r2SCAN gives V_O–Cl complex near the a-SiO<sub>2</sub>/a-InGaZnO<sub>4</sub> interface, model 2 (2.3 Å from interface 1 on the amorphous InGaZnO<sub>4</sub> side) (remark: one site in one model; the defect moves or rebonds away from this site; an unsure charge correction; a lower structure may be missing; not checked against measurements) a passivation energy with respect to molecular Cl<sub>2</sub> for E<sub>F</sub> at midgap of amorphous InGaZnO<sub>4</sub> (exothermic < 0) of 0.12 eV and a reaction energy for passivating the defect with HCl and liberating 1/2 H<sub>2</sub>, Fermi level at the middle of the amorphous InGaZnO<sub>4</sub> band gap (exothermic negative) of 1.09 eV.